Simulation summary

Formula  Symmetry  Theory  Remark  Result
orthorhombic AlAs4Ga4InP2  C222  HSE06  -  calculated E_gap 1.71 eV
triclinic Ba2LaO6Ru  P-1  r2SCAN+SOC  not the ground state  magnetic moment per atom 0.30 Bohr magnetons per atom
trigonal Al3Au2  P-3m1  LDA  without LO-TO splitting  ω_max(Γ) 289 cm⁻¹
PdAu2AgIn  P3m1  LDA  -  calculated E_gap 0.00 eV